Computed values

## hydroxylated alpha-Al2O3 (0001) surface with 15.3 bridging OH groups per square nanometre, reaction O-H* + O-SiH2I* → (O)2SiH2* + HI (later ligand exchange; following O-H* + SiH2I2 → O-SiH2I* + HI; the grafted Si is bonded to one O of the surface), cell cross-section 1.37 nm² parallel to the surface
RPBE//r2SCAN+rVV10 results
remark: r2SCAN+rVV10 missed its lab check on barriers; a lower path may exist; the products lie above the transition state; the saddle covers only part of the step
activation energy: 0.66 eV

## fifth transition state in the aqueous cleavage of the Si-N bond of Si(NH2)2F-NHSiH3 (a cluster model of silicon nitride) by water (helped by NH4⁺), 3 further explicit waters, etchant at 1 mol/L, associative path; at this point: Si-O forms and H transfer
B3LYP-D4/C-PCM results
distance between the central Si and the leaving N: 1.730 Å
absolute value of the imaginary frequency: 62 cm-1
interatomic distance r(Si-O) for the developing bond: 2.551 Å
attack angle relative to the bond to the leaving group: 177 °

## gaseous AsCl⁻, doublet, anion of: arsenic monochloride
ωB97X-D3(BJ) results
zero-point energy EZP: 0.021 eV
vibrational wavenumber in the harmonic approximation: 334 cm-1

## amorphous InGaZnO4 generated with a cooling rate of 270 K/ps, In atom (bonded to 5 O at 2.02 to 2.31 Å), melt-quench model no. 7, without defects
HSE06 on r2SCAN geometries results
remark: such values missed their lab check, which had only other elements; a learned potential made the glass
¹¹⁵In quadrupolar coupling constant C_Q: -290 MHz

## abstraction reaction ZnCl2 + CH3 → ZnCl + CH3Cl in the gas phase
ωB97X-D3(BJ) results
activation entropy at 298 K and 1 bar relative to the separated reactants on the doublet surface: -99.7 J/(mol K)
ZPE correction to the doublet barrier height measured from the isolated reactants: 12.2 kJ mol⁻¹

## alpha-quartz SiO2 (P3221), complex of Mg on the Si site and S on the O site, charge +2, atom: S with 2 O at 1.60 to 1.61 Å and 1 Si at 2.45 Å, part of the defect
PBEsol ΔSCF on r2SCAN geometries results
remark: such values missed their lab check, which had only other elements
S 2p BE shift referenced to the sulfur-on-oxygen defect with charge 0: 6.14 eV

## amorphous HfO2, reaction Hf-O + H2 → Hf-H + H-O of one molecule with one Hf-O bond, at one 2.2 Å bond picked as typical, with the attacked Hf bonded to 8 O, and the leaving O to 3 Hf at angles of 103° and 144° to the bond
PBE0-D3(BJ) on r2SCAN+rVV10 geometries results
remark: not checked against measurements; a learned potential made the glass; the search is unsure in glasses with a metal
relative energy ΔE of the reactant complex (free gas + empty glass = 0): 0.30 eV

## LiTaO3 (R3c), LiNbO3-type structure, in uniaxial strain normal to (11-20), lateral lattice held
RPBE results
true stress at 9% tensile strain: 7.47 GPa
true stress at 10.7% tensile strain: 7.49 GPa
true stress at 12% tensile strain: 7.45 GPa
true stress at 13.5% tensile strain: 7.34 GPa
true stress at 15% tensile strain: 7.09 GPa

## HF/ZrN(100), clean surface, coverage 0.73 per nm², reacted: split into F (on Zr) and H (on Zr), 1 F-H bond opened
r2SCAN+rVV10 results
remark: this method missed its lab check; the program warned about an electronic state
reactive adsorption energy E_ads vs. gas-phase adsorbate (more negative = stronger binding): -2.76 eV

## Ni2Al3 (P-3m1), Ni-Al divacancy
RPBE results
remark: the same calculation in r2SCAN missed its lab check on diffusion in compounds; a lower path may exist
Em in the basal plane: 1.33 eV
sum of defect formation energy and basal-plane migration barrier, stoichiometric crystal at 300 °C: 4.10 eV
activation energy for basal migration, measured from the lowest-lying metastable configuration on the path: 0.99 eV
migration energy along the c axis: 1.35 eV
activation enthalpy for diffusion parallel to c, ΔHf + ΔHm, at stoichiometry and 300 °C: 4.12 eV

## single In impurity atom in amorphous BN with sp² bonding, cell average, taking the minimum-energy configuration from each cell
r2SCAN results
remark: not checked against measurements; the glass is a bond-switching model; charge or spin leaves the guest in some cells; inside a band
(2+/+) CTL above the VBM: -0.54 eV

## gaseous Mo(O)HCl, name: chlorohydridooxomolybdenum
ωB97M-V//ωB97X-D3(BJ) results
Mo 4d weight in the hole orbital created by vertical ionization: 63 %
Mo 5s weight in the hole orbital created by vertical ionization: 19 %
H 1s weight in the hole orbital created by vertical ionization: 7 %
O 2p weight in the hole orbital created by vertical ionization: 5 %
r_rms (ionized orbital, vertical ionization): 1.4 Å

## surface step OCHNCHO* + O* → OCHNCO* + OH* on the (111) face of copper
RPBE//rev-vdW-DF2 results
remark: not checked against measurements
reaction energy at infinite separation of the adsorbed species: 0.43 eV

## Al(N(CH3)2)2I surface species on the Al-terminated (110) facet of γ-phase TiAl
rev-vdW-DF2 results
change in zero-point energy upon adsorption: 0.05 eV
net adsorbate charge (Bader partitioning of the electron density): -1.10 e
work function change upon adsorption at one adsorbate per 1.37 nm²: -0.22 eV
highest harmonic wavenumber of the adsorbate: 3016 cm-1

## gas-phase silyl group transfer between WO2Cl2 and Si2H6 producing WO2(SiH3)Cl and SiH3Cl
PW6B95-D3(BJ)//ωB97X-D3(BJ) results
remark: not checked against measurements
enthalpy change from reactants to products at 298 K: 28.0 kJ mol⁻¹

## gas-phase dissociative electron attachment e⁻ + SiCl2(OMe2) → SiCl2⁻ + Me2O
CCSD(T)//ωB97X-D3(BJ) results
remark: not checked against measurements
0 K thermochemical threshold energy: -0.50 eV

## (2×1)-reconstructed Si0.5Ge0.5(100) surface with one H bonded to each dimer atom and 3.3 HF per nm² added afterward, recoil ejection of GeH2 from the surface, COM kick to GeH2 along the outward normal, E_recoil = 6.368 eV, 2 Ge-Si bonds to slab, group's Ge at depth 3.16 Å from topmost atom, A_cell = 1.22 nm², T = 0 K, one run
r2SCAN molecular dynamics results
potential energy change at 309.34 fs: 4.57 eV
potential energy change at 405.34 fs: 4.70 eV
potential energy change at 510.34 fs: 4.52 eV
potential energy change at 627.34 fs: 4.66 eV

## normal As-As bond close to the interface between Al2O3 and the As-terminated GaAs(001) surface, 1.0 Å into the GaAs from interface 1, the upper As-terminated (001) face of GaAs against Al2O3, total charge 0, reaction: As-As + H2O → As-OH + H-As
HISS results
remark: one path at one site in one model; an end point may not be fully relaxed; not checked against measurements
Ea (forward): 2.04 eV
ETS − EFS: 0.69 eV
reaction energy, ΔE: 1.35 eV

## monoclinic (P21/c) ZrO2 with Sm on 12.5% of the cation sites and compensating vacancies on 3.12% of the O sites, stress-free, one quasi-random Zr28Sm4O62 cell
LDA results
remark: not checked against measurements
direction-averaged optical permittivity: 5.15

## near-interfacial V_O in an amorphous HfO2/InGaZn4O7 bilayer, both layers amorphous, d = 2.0 Å from interface 2 into a-InGaZn4O7, first shell 1 Ga / 1 In / 2 Zn
TASK results
remark: one site in one model; one charge is only metastable; the glass itself may hold the carrier; the defect moves or rebonds away from this site; includes a wider rearrangement of the stack; not converged with the cell's size; a lower structure may be missing; the same calculation in HSE06 missed its lab check
defect level (+2/+1) above EV of a-InGaZn4O7: 2.76 eV

## gas-phase dissociative electron attachment e⁻ + AlMe2(NEt2) → AlMe(NEt2) + CH3⁻
PBE0-D3(BJ)//ωB97X-D3(BJ) results
remark: not checked against measurements
0 K thermochemical threshold energy: 3.50 eV

## CH3 on Mo(110) with 2.7 preadsorbed CH2CHCH2 per nm², 1.12 nm² of surface per periodic cell
rev-vdW-DF2 results
net adsorbate charge (Bader partitioning of the electron density): -0.54 e
ΔΦ_ads: -0.14 eV
highest harmonic wavenumber of the adsorbate: 2815 cm-1

## gas-phase DEA reaction BH(CO) + e⁻ → B(CO) + H⁻
PBE0-D3(BJ)//ωB97X-D3(BJ) results
remark: not checked against measurements
0 K thermochemical threshold energy: 3.73 eV

## the gas-phase ion-pair formation e⁻ + NiCl2 → NiCl⁺ + Cl⁻ + e⁻
CCSD(T)//ωB97X-D3(BJ) results
remark: not checked against measurements
0 K thermochemical threshold energy: 9.57 eV